Simulation summary

r²SCAN gives polar orthorhombic (Pca21) HfO2 with Ca on 3.12% of the cation sites and compensating vacancies on 1.56% of the O sites ((111) film at -3% biaxial strain, one quasi-random Hf31CaO63 cell) (remark: not checked against measurements) a ⟨ε^S⟩, static relative permittivity of 20.7, a clamped out-of-plane dielectric constant of the film (static) of 23.2, an average ion-clamped dielectric constant ε_∞ of 4.67, an ε_a at fixed strain (static, long axis) of 18.0, an ε_22^S (static) of 21.3 and an ε_cc(0) at fixed strain, c being the polar axis of 22.7. LAK on r²SCAN geometries predicts that an O atom (bonded to 3 In and 1 Zn; 3.37 Å from the defect) at an O vacancy holding one H (charge +1; as H on metal; the missing O was bonded to 4 In; nearest metals In at 2.1 Å, In at 2.2 Å, In at 2.8 Å, Zn at 3.2 Å and In at 3.2 Å) in amorphous In-Zn oxide (In:Zn = 1:1) (remark: such values missed their lab check; a learned potential made the glass; includes a lasting rearrangement of the glass) has a ¹⁷O QCC (C_Q) of -2.36 MHz. transition-state theory on optB88-vdW//r²SCAN+rVV10 gives BCl3 adsorbed on Si(100)-2×1:H, with a single H on every dimer atom (A = 1.18 nm² per cell) (remark: not checked against measurements) a log10 of the first-order rate constant for molecular desorption in s⁻¹ at 150 °C of 12.3 and a log10 of the first-order rate constant for molecular desorption in s⁻¹ at 250 °C of 12.9. r²SCAN-D4//ωB97X-D3(BJ) predicts that electron-impact ion-pair formation from gas-phase SiCl₃(OCH₂CF₃) yielding SiCl₃⁻ and rearranged OCH₂CF₃⁺ (remark: not checked against measurements) has a thermodynamic energy threshold E_thr at 0 K of 9.92 eV. r²SCAN+rVV10 predicts that the reaction Si-N + HCl → Si-Cl + H-N of one molecule with one Si-N bond in a-Si₃N₄ (reacted configuration for one typical 1.65 Å bond, starting first shell of attacked Si: 4 N, of departing N: 2 Si, starting angle at N 129°) (remark: a learned potential made the glass; other bonds change too; the molecule splits at another bond first; the attacked bond doesn't fully break) has a leaving-group distance d(Si–N_lg) at the attacked Si of 1.72 Å, a Si···Cl separation of the attacked centre and the guest molecule's Cl of 2.23 Å, an interatomic distance between the reacting molecule's Cl and the migrating H of 2.37 Å and a d(N_leaving–H_transferred) of 1.01 Å. r²SCAN gives nitrogen substituting for oxygen in amorphous indium gallium zinc oxide (In:Ga:Zn = 4:2:3) (in place of an O atom that had three In nearest neighbors at 2.05, 2.10 and 2.11 Å) (remark: a learned potential made the glass; not checked against measurements, and a related check on crystals missed; a single hole may be bound too weakly; one site in one model) a charge-state transition level (1+/0) under the CBM of 0.95 eV, a charge-state transition level (0/1-) under the CBM of -0.06 eV, a charge-state transition level (1+/0) referenced to the VBM of 0.30 eV and a charge-state transition level (0/1-) referenced to the VBM of 1.31 eV. a collision-limit estimate on CCSD(T)//PBE0-D3(BJ) gives the gas-phase reaction Ga(SiH3)3 → Ga(SiH3)2 + SiH3 (remark: not checked against measurements) a log10(k∞,max/s⁻¹) at 200 °C of -12.8, a log10(k∞,max/s⁻¹) at 300 °C of -7.5 and a log10(k∞,max/s⁻¹) at 400 °C of -3.7. PBE0-D3(BJ) gives gaseous SiF3(NHtBu) a permanent dipole moment of 3.24 D, an orbital energy of the HOMO of -7.69 eV, a theoretical ε_LUMO − ε_HOMO of 7.28 eV, a zero-point vibrational correction of 390.0 kJ mol⁻¹, a S° at T = 298 K of 430 J/(mol K) and a calculated harmonic wavenumber of the strongest IR absorption band of 974 cm⁻¹. r²SCAN-D4//ωB97X-D3(BJ) gives the gas-phase dissociative ionization e⁻ + InO(OH) → InO⁺ (as loosely held pieces) + OH + 2 e⁻ (remark: not checked against measurements) a thermodynamic energy threshold E_thr at 0 K of 12.15 eV. HSE06 on r²SCAN geometries predicts that an O atom (bonded to 1 In and 2 Ga; 2.65 Å from the defect) at an O vacancy holding two H (charge 0; as two H on metals; the missing O was bonded to 1 In, 1 Ga and 2 Zn; nearest metals Ga at 1.8 Å, Zn at 2.0 Å, In at 2.2 Å, Zn at 2.3 Å and In at 3.6 Å) in a-InGaZnO₄ model prepared by cooling at 270 K/ps (remark: such values missed their lab check; a learned potential made the glass) has a ¹⁷O QCC (C_Q) of 6.62 MHz. LAK + Landauer transport gives the Σ25 (710)[001] symmetric tilt grain boundary in fcc Rh (remark: the same calculation in r2SCAN missed its lab check) a RA product of 0.254 fΩ m², an electron reflection coefficient R (mean) of 37.8 % and a specific Landauer conductance (per unit area) of 1.488 ×10¹⁵ S/m². ωB97M-V//ωB97X-D3(BJ) gives elimination of a neutral Co atom from gaseous Co(NO)⁻ to form NO⁻ (remark: not checked against measurements; the double hybrid and the other functionals disagree; spin-contaminated) a reaction energy for dissociation at 0 K of 2.47 eV. ωB97X-D3(BJ) gives gaseous TaH2F (name: fluorodihydridotantalum) a zero point energy (ZPE) of 0.357 eV. r²SCAN gives a Fe_Ni center in orthorhombic NiSi in Pnma, orthorhombic a net Bader charge of iron of -0.46 e, a magnetic moment on the Fe atom of 0.0 Bohr magnetons, a V_rel of -0.8 Å^3, a minimum Fe-Si distance of 2.23 Å and a minimum Fe-Ni distance of 2.65 Å. ωB97M-V//ωB97X-D3(BJ) gives the gas-phase dissociation TaCl(OMe) → Ta(OMe) + Cl (remark: not checked against measurements; a ground state's spin is unsure; spin-contaminated) a 0 K bond dissociation energy of 5.42 eV. LAK with a full core hole on r²SCAN geometries predicts that an O atom (neighbours Ga at 1.81 Å (which has 4 O), In at 2.08 Å (6 O), In at 2.17 Å (5 O)) in amorphous In-Ga-Zn oxide (In:Ga:Zn = 3:1:1) (defect-free, quenched sample 4, 1 eV broadening, energy scale calibrated to ZnO's measured peak) (remark: not checked against measurements; a learned potential made the glass) has a X-ray absorption cross-section σ at O K-edge peak 1 of 4 of 0.85 Mb, an O K-edge XAS peak cross-section (peak 2 of 4) of 0.65 Mb, an O K-edge NEXAFS cross section at the 3rd of 4 maxima of 0.79 Mb and an O K-edge NEXAFS peak height (absolute cross section, 4th of 4 peaks) of 0.57 Mb. HSE06 ΔSCF on r²SCAN+rVV10 geometries predicts that an O atom (in O2; bonded to O, and to As and Ga of the surface) of reacted O3 (split into O2 (on As and Ga) and O (on Ga)) on bare GaAs(110) (coverage 0.74 per nm²) (remark: its lab check passed, but had no case like this; other products may be lower; less sure, as electrons probably drifted into a level that the hole pulls down) has an O 1s core ionization energy (relative to the vacuum level of the surface with no adsorbate, calibrated using one experimental peak) of 537.74 eV. r²SCAN+rVV10 with PBEsol's Born charges and ε∞ predicts that rutile-structured TiO₂ ((110) film at +1% biaxial strain, space group Imma, the ideal rutile cell's axes a ≤ b, single domain at 0 K and fixed strain) (remark: this method missed its lab check; its symmetry isn't settled; undoped rutile TiO2 comes out much too soft) has a secant permittivity along the film normal between ±1 MV/cm of 152, a through-thickness polarization induced by a 1 MV/cm field of 13.40 μC/cm2 and a capacitive energy density at 1 MV/cm (E ⊥ film plane) of 6.21 J/cm³. harmonic transition-state theory on optB88-vdW//rev-vdW-DF2 gives the elementary step SiBr₂Cl* + * → SiBrCl* + Br* on Mo₃Si(110) with Si termination (remark: the same calculation in rev-vdW-DF2 missed its lab check on barriers) a lg(k_fwd/s⁻¹) at 200 °C of 10.4, a lg(k_fwd/s⁻¹) at 300 °C of 10.8, a lg(k_fwd/s⁻¹) at 400 °C of 11.1 and a log10 of the reverse rate constant in s⁻¹ at 300 °C, per site at unit coverages of 11.2. scalar-relativistic r²SCAN gives a neutral K atom interacting with a neutral La atom in vacuum (minimum-energy electronic state among those found) an energy of the second-lowest electron configuration found relative to the lowest at r = 1.2 Å of 0.82 eV, an energy of the second-lowest electron configuration found relative to the lowest at r = 1.3 Å of 0.03 eV, an energy of the second-lowest electron configuration found relative to the lowest at r = 1.4 Å of 0.12 eV, an energy of the second-lowest electron configuration found relative to the lowest at r = 1.5 Å of 0.02 eV, an energy of the second-lowest electron configuration found relative to the lowest at r = 1.6 Å of 0.04 eV and an energy of the second-lowest electron configuration found relative to the lowest at r = 1.8 Å of 0.02 eV. rev-vdW-DF2 with spin-orbit coupling predicts that a 3-layer stack of WSi2N4 in AbBcBbA BcCaCcB AbBcBbA stacking (site order: bottom to top, uppercase = anion) (remark: not checked against measurements) has a change in average atomic-site electrostatic potential from layer 1 to layer 2 (numbered from the bottom up) of 137.1 mV and a change in average atomic-site electrostatic potential from layer 2 to layer 3 (numbered from the bottom up) of -137.1 mV. r²SCAN+rVV10 gives substitutional Sc on the Al site at the 180° domain wall lying in the (101̄0) plane of wurtzite AlN (zigzag inversion domain boundary IDB*, +2% biaxial strain in the basal plane, charge state 0, one defect per 93 Å² of wall area) (remark: not checked against measurements) a binding energy between defect and domain wall, E_b > 0 for attraction of 0.132 eV and an absolute energy difference between the two domains of 0.000 eV. PBEsol predicts that antipolar o-ZrO₂ (Pbca) with 6.25% Y cation substitution compensated by 1.56% vacancies on the O sublattice (+3% biaxial strain relative to the polar phase's (111) plane, lowest-energy orientation for this phase, one Zr₃₀Y₂O₆₃ SQS cell) (remark: not checked against measurements) has a shortest cell edge in the pseudocubic setting of 5.116 Å, an intermediate pseudocubic lattice parameter of 5.156 Å and a longest pseudocubic lattice constant of 5.307 Å. r²SCAN + T-matrix and Boltzmann transport predicts that a B_Ga center in beta-Ga₂O₃ in C2/m, monoclinic (direction-averaged, B replacing tetrahedral Ga, relaxed off-site geometry, charge state 0) (remark: this method missed its lab check) has a phonon thermal conductivity at 300 K and a defect density of 1 × 10¹⁷ cm⁻³ of 18.7 W m⁻¹ K⁻¹, a lattice thermal conductivity at 300 K for a defect concentration of 1 × 10¹⁸ cm⁻³ of 18.7 W m⁻¹ K⁻¹, a lattice thermal conductivity κ_l (300 K, 1e19 defects/cm³) of 18.4 W m⁻¹ K⁻¹, a κ_L at 300 K with 1 × 10²⁰ defects/cm³ of 16.1 W m⁻¹ K⁻¹ and a phonon thermal conductivity at 300 K and a defect density of 1 × 10²¹ cm⁻³ of 9.55 W m⁻¹ K⁻¹.